Calculated properties

DFT (PBEsol) gives Cu at the (221)[11̄0] Σ9 STGB of bcc Mo (1.12 at/nm² of solute) (remark: the same calculation in r2SCAN missed its lab check) a lowest segregation energy E_seg,min with respect to the most stable solute site in bulk Mo (negative if bound) of -1.37 eV.